DFT results

| crystal | space group | system | functional | remark | result |
|---|---|---|---|---|---|
| wurtzite gallium mononitride | - | vacancy-Fe pair (VGa–FeGa), total magnetic moment 2 μB for q = 0 and 3 μB for q = -1 | DD-r2SCAN | the spin is unsure; may be a broken-symmetry spin state | configuration-coordinate difference ΔQ between the q = 0 and q = -1 equilibrium geometries 1.71 amu^½ Å; largest atomic displacement between the 0 and -1 charge states 0.12 Å |
| zinc-blende GaAs | F-43m | interstitial Rh, net spin 1 μB at charge 0 and 0 μB at charge -1 | HISS | - | configuration-coordinate difference ΔQ between the q = 0 and q = -1 equilibrium geometries 8.95 amu^½ Å; largest atomic displacement between the 0 and -1 charge states 0.83 Å |
| o-hafnium(IV) oxide | Pca21 | C incorporated on the O sublattice (CO), O sublattice position coordinated by 4 Hf atoms, mean separation 2.18 Å, total spin magnetization 0 μB (charge state +2), 1 μB (charge state +1), metastable state of the +2 defect | HSE | - | configuration-coordinate difference ΔQ between the q = +2 and q = +1 equilibrium geometries 3.48 amu^½ Å; largest atomic displacement between the +2 and +1 charge states 0.27 Å |
| cubic Sc2O3 | Ia-3 | vacancy of O, net spin 1 μB at charge +1 and 0 μB at charge 0 | HISS | - | configuration-coordinate difference ΔQ between the q = +1 and q = 0 equilibrium geometries 1.50 amu^½ Å; largest atomic displacement between the +1 and 0 charge states 0.10 Å |
| corundum (aluminum(III) oxide) | - | Ta incorporated on the Al sublattice (TaAl), overall spin moment 1 μB when the defect charge is -3, 0 μB when it is -4, metastable arrangement when it is -4 | DD-r2SCAN | one charge is never the lowest (negative U) | configuration-coordinate difference ΔQ between the q = -3 and q = -4 equilibrium geometries 2.07 amu^½ Å; largest atomic displacement between the -3 and -4 charge states 0.21 Å |
| diamond (carbon) | - | substitutional Rh (RhC), total magnetic moment 1 μB for q = 0 and 0 μB for q = -1 | r²SCAN | the spin is unsure | configuration-coordinate difference ΔQ between the q = 0 and q = -1 equilibrium geometries 2.09 amu^½ Å; largest atomic displacement between the 0 and -1 charge states 0.18 Å |
| substitutional N on an O site near the amorphous HfO2/amorphous InGaZn4O7 interface | - | mixed Ga/In/Zn coordination (1/1/2), 6.5 Å inside a-InGaZn4O7 from interface 2 | HSE | one site in one model; a metastable level; the glass itself may hold the carrier; includes a wider rearrangement of the stack; not converged with the cell's size; this method missed its lab check; includes rebonding | configuration-coordinate difference ΔQ between the +1 and 0 charge states 33.6 amu^½ Å |
| rutile germanium(IV) oxide | - | N incorporated on the O sublattice (NO), overall spin moment 1 μB when the defect charge is +2, 0 μB when it is +1, metastable arrangement when it is +2 | DD-r2SCAN | one charge is never the lowest (negative U) | configuration-coordinate difference ΔQ between the q = +2 and q = +1 equilibrium geometries 3.22 amu^½ Å; largest atomic displacement between the +2 and +1 charge states 0.40 Å |
| diamond cubic elemental silicon | - | Te-Bi pair (TeSi–BiSi), total magnetic moment 0 μB for q = +1 and 1 μB for q = 0 | DD-r2SCAN | it has rearranged away from the named sites | configuration-coordinate difference ΔQ between the q = +1 and q = 0 equilibrium geometries 0.80 amu^½ Å; largest atomic displacement between the +1 and 0 charge states 0.05 Å |
| beta-trisilicon tetranitride | - | vacancy-Al pair (VN–AlSi), N site in a shell of 3 Si, mean radius 1.73 Å, charge states +1 and 0 with net moments of 1 μB and 0 μB respectively | r²SCAN | one charge is never the lowest (negative U); one charge would lose its carrier to a band | configuration-coordinate difference ΔQ between the q = +1 and q = 0 equilibrium geometries 2.82 amu^½ Å; largest atomic displacement between the +1 and 0 charge states 0.28 Å |
| alpha-quartz silicon(IV) oxide | P3221 | Sn-F pair (SnSi–FO), overall spin moment 1 μB when the defect charge is 0, 0 μB when it is -1, metastable arrangement when it is -1 | r²SCAN | it has rearranged away from the named sites | configuration-coordinate difference ΔQ between the q = 0 and q = -1 equilibrium geometries 5.83 amu^½ Å; largest atomic displacement between the 0 and -1 charge states 0.55 Å |
| zinc-blende SiGe | F-43m | P on Ge's site next to a vacancy of Si, an ordered alloy, net spin 0 μB at charge +1 and 1 μB at charge 0 | HSE | - | configuration-coordinate difference ΔQ between the q = +1 and q = 0 equilibrium geometries 2.61 amu^½ Å; largest atomic displacement between the +1 and 0 charge states 0.23 Å |
| hafnium zirconate | Pc | H-W pair (H(i)–W(Hf)), overall spin moment 1 μB when the defect charge is 0, 2 μB when it is -1, metastable arrangement when it is -1 | r²SCAN | - | configuration-coordinate difference ΔQ between the q = 0 and q = -1 equilibrium geometries 4.66 amu^½ Å; largest atomic displacement between the 0 and -1 charge states 0.58 Å |
| interstitial H near the a-La2O3/a-SiO2 interface | - | 4.0 Å from interface 1 in a-La2O3, coordinated by 1 La and 1 O in the +1 charge state and by 3 La in the -1 charge state | HSE | one site in one model; includes a wider rearrangement of the stack; this method missed its lab check; includes rebonding | configuration-coordinate difference ΔQ between the +1 and -1 charge states 14.9 amu^½ Å |
| cubic zinc monosulfide | - | Ti incorporated on the Zn sublattice (TiZn), total magnetic moment 0 μB for q = +2 and 1 μB for q = +1 | r²SCAN | - | configuration-coordinate difference ΔQ between the q = +2 and q = +1 equilibrium geometries 1.82 amu^½ Å; largest atomic displacement between the +2 and +1 charge states 0.08 Å |
| bixbyite diindium trioxide | - | vacancy-Hf pair (VO–HfIn), In site in a shell of 6 O, mean radius 2.19 Å, charge states +2 and +1 with net moments of 1 μB and 0 μB respectively | DD-r2SCAN | the pair isn't bound at some charges | configuration-coordinate difference ΔQ between the q = +2 and q = +1 equilibrium geometries 3.69 amu^½ Å; largest atomic displacement between the +2 and +1 charge states 0.23 Å |